First-principles data

ZnO (zinc oxide), complex formed by copper on the zinc site and an oxygen monovacancy, net spin 0 μB at charge +1 and 1 μB at charge 0 / DFT-r2SCAN (remark: one charge is never the lowest (negative U); this method missed its lab check) / (+/0) CTL above the VBM 1.08 eV / (+/0) CTL below the CBM 0.18 eV
trigonal YOF, selenium on the fluorine site / r2SCAN with HSE06 band edges (remark: the host's gap may be too narrow; this method missed its lab check) / (+/-) CTL above the VBM 2.56 eV / (+/-) CTL below the CBM 4.08 eV
O adatom on a freestanding SnO monolayer / dielectric-dependent range-separated hybrid r2SCAN (remark: at one charge the adatom has sunk in, nearly as a split interstitial; one charge is never the lowest in HSE06 (negative U); such values missed their lab check) / (-/2-) CTL above the VBM 3.13 eV / (-/2-) CTL below the CBM 2.49 eV / ε(-1/-2) vs. vacuum -3.92 eV
interstitially incorporated Ni in amorphous WO3, mean over cells' lowest sites / DFT-r2SCAN (remark: not checked against measurements; a learned potential made the glass; charge or spin leaves the guest in some cells) / (3+/2+) CTL above the VBM 0.49 eV
Ga3AlP4 in P-43m, interstitial Cr, an ordered alloy / r2SCAN with HSE06 band edges (remark: a lower state may be missing; less sure for a partly filled d or f shell) / (+/0) CTL above the VBM 2.22 eV / (+/0) CTL below the CBM 0.07 eV
4H-SiC, complex formed by scandium on the silicon site and silicon on the carbon site, in its lowest form at each charge / DFT-HSE06 (remark: its two charges lie on unlike sites or axes; one charge is only metastable; not checked against measurements) / (+/0) CTL above the VBM 0.90 eV / pressure coefficient of ε(+1/0) − E_V 32 meV/GPa / pressure derivative of the (+1/0) level depth below the conduction-band minimum -30 meV/GPa
ordered AlSb0.5As0.5 in No. 115, phosphorus interstitial defect, an ordered alloy / DFT-HSE06 (remark: a lower state may be missing; spin-orbit coupling matters here, and is left out; this method missed its lab check) / (+/0) CTL above the VBM 0.45 eV / (+/0) CTL below the CBM 0.89 eV / (0/-) CTL above the VBM 0.74 eV / (0/-) CTL below the CBM 0.60 eV
ceria (CeO2) in Fm-3m, Rh on Ce's site / r2SCAN with HSE06 band edges (remark: less sure for a partly filled d or f shell; r2SCAN misplaces the host's 4f levels; the host's gap may be too narrow) / (+/0) CTL above the VBM 1.66 eV / (+/0) CTL below the CBM 1.96 eV / (0/-) CTL above the VBM 2.03 eV / (0/-) CTL below the CBM 1.60 eV / (-/3-) CTL above the VBM 2.50 eV / (-/3-) CTL below the CBM 1.13 eV
monoclinic ZrO2, arsenic on the oxygen site, on the O site with 3 Zr neighbours at a mean 2.09 Å, net spin 1 μB at charge +2 and 0 μB at charge +1 / DD-r2SCAN (remark: it has rearranged away from the named sites; one charge is never the lowest (negative U)) / (2+/+) CTL above the VBM 3.13 eV / (2+/+) CTL below the CBM 2.88 eV
Al_Sn point defect in unsupported puckered 2D SnSe / r2SCAN+rVV10 (remark: such values missed their lab check) / (+/0) CTL above the VBM 0.84 eV / (+/0) CTL below the CBM 0.54 eV / ε(+1/0) vs. vacuum -3.81 eV
GaAlSb2 in P-4m2, Pd on Ga's site, an ordered alloy / G₀W₀@r2SCAN + r2SCAN+rVV10 relaxation energies (remark: spin-orbit coupling matters here, and is left out; less sure for a partly filled d or f shell; a charge may not be stable; a lower state may be missing; not converged with the cell's size; not checked against measurements) / (-/2-) CTL above the VBM 0.93 eV
rhombohedral Bi2Se3, vanadium on the bismuth site / DD-RSH-CAM (remark: spin-orbit coupling matters here, and is left out; less sure for a partly filled d or f shell; this method missed its lab check) / (0/-) CTL above the VBM 0.28 eV / (0/-) CTL below the CBM 0.46 eV
zinc-blende InP in F-43m, P on In's site next to Si on In's site, in its lowest form at each charge / DFT-HSE06 (remark: the pair may not be bound) / (3+/2+) CTL above the VBM 0.30 eV / pressure coefficient of ε(+3/+2) − E_V 5 meV/GPa / pressure derivative of the (+3/+2) level depth below the conduction-band minimum 84 meV/GPa
Zr adsorbed on free-standing single-layer h-BN / r2SCAN+rVV10 (remark: the electrons may not be bound; such values missed their lab check) / (0/-) CTL above the VBM 5.00 eV / ε(0/-1) vs. vacuum -1.04 eV
ordered Mg0.75Cd0.25Te in No. 215, tin on the tellurium site, an ordered alloy / DFT-HSE06 (remark: spin-orbit coupling matters here, and is left out; the host's gap may be too narrow) / (-/2-) CTL above the VBM 2.41 eV / (-/2-) CTL below the CBM 0.34 eV
interstitially incorporated Rh in amorphous Y2Si2O7, mean over cells' lowest sites / r2SCAN+rVV10 on r2SCAN geometries (remark: not checked against measurements; a learned potential made the glass) / (3+/2+) CTL above the VBM 0.89 eV / (2+/+) CTL above the VBM 1.89 eV / (+/-) CTL above the VBM 2.84 eV
rutile TiO2 in No. 136, scandium on the titanium site / DD-RSH-CAM (remark: less sure for a partly filled d or f shell; set by a bond between the host's own atoms, which hardly bind the guest; this method missed its lab check) / (+/-) CTL above the VBM 0.78 eV
HfO2 in Pca21, C on O's site, on the O site with 4 Hf neighbours at a mean 2.18 Å, net spin 0 μB at charge +2 and 1 μB at charge +1, in a metastable form at charge +2 / DFT-r2SCAN (remark: this method missed its lab check) / (2+/+) CTL above the VBM 1.84 eV / (2+/+) CTL below the CBM 3.10 eV
ordered Hf0.5Zr0.5O2 in No. 7, scandium on the hafnium site, net spin 2 μB at charge +1 and 1 μB at charge 0 / DFT-r2SCAN (remark: the same atoms are lower as another defect; one charge would lose its carrier to a band; the host itself traps this carrier about as well; this method missed its lab check) / (+/0) CTL above the VBM -0.12 eV / (+/0) CTL below the CBM 4.59 eV
ordered AlSb0.75As0.25 in No. 215, hydrogen on the antimony site, an ordered alloy / r2SCAN+rVV10 with HSE06 band edges (remark: spin-orbit coupling matters here, and is left out) / (2+/0) CTL above the VBM 0.31 eV / (2+/0) CTL below the CBM 1.11 eV
ordered inverse spinel Zn2SnO4 in No. 91, barium on the tin site / DFT-HSE06 (remark: the carriers may be the host's own; a charge may not be stable; the host's gap may be too narrow) / (3+/+) CTL above the VBM 0.67 eV / (3+/+) CTL below the CBM 2.64 eV
MgO (magnesium oxide), complex formed by nitrogen on the oxygen site and titanium on the magnesium site, in its lowest form at each charge / DD-r2SCAN (remark: not checked against measurements) / (+/0) CTL above the VBM 4.92 eV / pressure coefficient of ε(+1/0) − E_V 10 meV/GPa / pressure derivative of the (+1/0) level depth below the conduction-band minimum 55 meV/GPa
alpha-quartz SiO2, complex formed by boron on the silicon site and phosphorus on the silicon site, net spin 1 μB at charge -1 and 0 μB at charge -2, in a metastable form at charge -1 / DFT-r2SCAN (remark: one charge is never the lowest (negative U); the pair isn't bound at some charges; this method missed its lab check) / (-/2-) CTL above the VBM 5.02 eV / (-/2-) CTL below the CBM 1.59 eV
cubic La2O3, silicon on the oxygen site / DD-RSH-CAM (remark: r2SCAN misplaces the host's 4f levels; an unsure finite-size correction; the host's gap may be too wide) / (6+/5+) CTL above the VBM 3.26 eV / (6+/5+) CTL below the CBM 2.96 eV